When Ac1 Li3 Sb2 (P-3m1) is calculated with DFT (r2SCAN), the formation energy from the elements is -1.04 eV atom⁻¹. When ordered Mg0.5Cd0.5SnTe2 (P2/m) is calculated with LAK (remark: doubtful: it includes the strain energy of another functional's geometry), the formation energy from the elements is -0.33 eV atom⁻¹. We ran DFT (r2SCAN) on Co1 Ga3 Ni12 (P4/mmm) and found that its formation energy from the elements is -0.22 eV atom⁻¹. We ran DFT (PBEsol) on CoPt3GeSi3 (Pm) and found that its formation energy from the elements is -0.66 eV atom⁻¹. We ran DFT (PBEsol) on F6 Pb2 Zn1 (I4/mmm) and found that its formation energy from the elements is -2.31 eV atom⁻¹. We ran DFT (PBEsol) on ordered Sn1.25Ge0.75Pb (P3m1) and found that its formation energy from the elements is 0.20 eV atom⁻¹. We ran DFT (LDA) on IrPtNi2Si5 (Imm2) (remark: doubtful: it includes the strain energy of another functional's geometry) and found that its formation energy from the elements is -0.43 eV atom⁻¹. We ran hybrid DFT (HSE06) on K1 Li1 Mg3 O4 (Cm) and found that its formation energy from the elements is -2.35 eV atom⁻¹. We ran BLYP on Ag12 Bi3 Sn1 (P4/mmm) (remark: doubtful: it includes the strain energy of another functional's geometry) and found that its formation energy from the elements is 0.17 eV atom⁻¹. We ran MACE-MPA-0 (machine-learned potential) on ordered Mg0.5Zn0.5S0.875Se0.125 (P3m1) and found that its formation energy from the elements is -1.07 eV atom⁻¹. When Ag2 Cd1 Sn1 Te4 (I-42m) is calculated with SCAN (remark: doubtful: it includes the strain energy of another functional's geometry), the formation energy from the elements is -0.21 eV atom⁻¹. We ran optB88-vdW on Nb1 Pb4 Rh6 Ti1 (Cmmm) (remark: doubtful: it includes the strain energy of another functional's geometry) and found that its formation energy from the elements is -0.02 eV atom⁻¹. When Co1 Ir2 Ni3 Pd2 Si4 (Pmm2) is calculated with DFT (r2SCAN), the formation energy from the elements is -0.54 eV atom⁻¹. When Cu1 Ga1 V2 (Ama2) is calculated with DFT (r2SCAN), the formation energy from the elements is -0.01 eV atom⁻¹. When Mg3Sc4Al (P4/mmm) is calculated with SCAN (remark: doubtful: it includes the strain energy of another functional's geometry), the formation energy from the elements is -0.17 eV atom⁻¹. We ran DFT (LDA) on SrPdCl6 (R-3) and found that its formation energy from the elements is -1.36 eV atom⁻¹.